Simulation summary

r2SCAN meta-GGA predicts that MgCd2O3 (space group Cm) has a volume per atom of 14.7 Å^3/atom.
r2SCAN+D3(BJ)-ATM gives NbMoReS6 (space group Cm) a volume per atom of 18.4 Å^3/atom.